The band of the torsion of OH bonded to Si (one mode per cell) at the reacting site after the step O-H* + O-Hf(OH)3* → (O)2Hf(OH)2* + H2O (earlier: HfCl4 binds at O-H and loses Cl as HCl, then H2O replaces the grafted group's Cl with OH, releasing HCl (three times)) on amorphous SiO2 with 4.1 OH per nm² (1.5 nm² cell) was studied in GGA-PBEsol (remark: not checked against measurements; one small patch, and a learned potential made the glass; the product may have lower forms; rough, from few k-points), where its infrared intensity (per cell, summed over both in-plane directions) equals 32 km/mol.
Within GGA-PBEsol, the band of the rock of NH2 bonded to Si (2 modes per cell) at the reacting site before the step N-HfCl(NH2)2* + NH3 → N-Hf(NH2)3* + HCl (earlier: HfCl4 binds at N-H and loses Cl as HCl, then NH3 replaces the grafted group's Cl with NH2, releasing HCl (twice)) on β-phase Si3N4 (0001) surface with areal densities of 6.0 NH2/nm² and 6.0 NH/nm² (computational cell 1.5 nm² in area) (remark: not checked against measurements; rough, from few k-points) is found to have an infrared intensity (per cell, summed over both in-plane directions) of 120 km/mol.
The band of the rock of CH3 bonded to Ga (mixed with the rock of CH3 bonded to Si; the highest in wavenumber of 3 such; one mode per cell) at the reacting site after the step Ga(CH3)3(g) → Ga(CH3)2* + CH3* (at two bonded surface atoms (bare Si and bare Si)) on Si(110) covered with hydrogen except at the reacting site (computational cell 1.3 nm² in area) was studied in r2SCAN+rVV10 (remark: not checked against measurements; the product may have lower forms), where its infrared intensity (per cell, field normal to the surface) equals 25 km/mol.